When PbNb3S6 (space group P63/mcm) is calculated with HSE06, the bandgap calculated with spin–orbit coupling (SOC) is 0.00 eV.

We ran r2SCAN on Sc6NiPt5 (space group No. 65) and found that its mean net atomic charge of Sc from Bader analysis is 1.65 e, its mean net atomic charge of Ni from Bader analysis is -1.03 e and its mean net atomic charge of Pt from Bader analysis is -1.78 e.

We ran r2SCAN+rVV10 on Pb5SnBr12 (space group No. 12) and found that its Sn–Br nearest-neighbor distance is 3.00 Å and its Pb–Br nearest-neighbor distance is 3.04 Å.

We ran r2SCAN on wurtzstannite Cu2HgGeS4 and found that its Pugh's ratio B/G is 2.58, its longitudinal wave velocity is 4.56 km/s, its shear-wave speed c_s is 2.31 km/s, its v_m is 2.58 km/s, its characteristic Debye temperature Θ is 284 K and its κ_ph,min is 0.69 W/m·K.

We ran r2SCAN on Fr2Tl3Sb (space group C2/c) and found that its formation energy is -0.26 eV atom⁻¹.

We ran r2SCAN on Ba2H3I (space group No. 164) and found that its mean net atomic charge of Ba from Bader analysis is 1.45 e, its mean net atomic charge of H from Bader analysis is -0.71 e and its mean net atomic charge of I from Bader analysis is -0.77 e.

We ran HSE06 on Pm(SeO3)F (space group No. 11) (remark: 4f levels left out) and found that its computed bandgap is 5.56 eV.

When PbTcCl6 (space group No. 12) is calculated with r2SCAN+rVV10, the energy above the convex hull is 46 meV per atom, the E_coh is 3.36 eV atom⁻¹, the ρ_calc is 3.81 g/cm^3 and the formation enthalpy with spin-orbit coupling is -1.112 eV atom⁻¹.

We ran r2SCAN on MoSeI (space group No. 216) and found that its m_e* is 0.79 m_e.

We ran r2SCAN on LiNiN (space group No. 26) and found that its mean atoms-in-molecules (AIM) basin volume for Li is 3.3 Å3, its mean atoms-in-molecules (AIM) basin volume for Ni is 18.3 Å3 and its mean atoms-in-molecules (AIM) basin volume for N is 16.7 Å3.

We ran r2SCAN on Sr2RhPdSn4 (space group No. 38) and found that its computed bandgap is 0.00 eV.

When Ba4CaMg (space group P4/mmm) is calculated with r2SCAN, the slope of ln(magnetic moment) vs. ln(volume) is 0.13 and the hydrostatic bulk modulus is 10.9 GPa.